First-principles data

formula	symmetry	theory	cell volume per atom [A^3/atom]
Ca3SiSe5	R-3m	r2SCAN	27.3
Sr2Ga3Si4	Ibam	r2SCAN	21.8
Ta2ON2	R-3m	r2SCAN	11.8
β-CaB4O7	-	r2SCAN	8.1